DFT results

At the DFT-r2SCAN level, a Zn atom (bonded to 3 O; 3.16 Å from the defect) at an O vacancy holding one H (charge -1; as H on metal; the missing O was bonded to 3 In and 1 Zn; nearest metals Zn at 1.5 Å, Zn at 1.7 Å, Zn at 1.8 Å, Zn at 2.4 Å and Zn at 3.2 Å) in InGaZnO4 (amorphous) (remark: not checked against measurements; a learned potential made the glass; metals trap two of the electrons, and in HSE06 such forms are almost never as stable as charge +1; includes a lasting rearrangement of the glass; without the cell's charged background, about 0.2 eV higher per unit of positive charge; with the core hole its sign may differ) shows a Zn 1s XPS binding energy shift (initial-state approximation) referenced to the mean of all Zn sites in the defect-free film of 0.98 eV and a ΔEB(Zn 1s, initial state) with respect to the same site in the defect-free cell of 0.08 eV.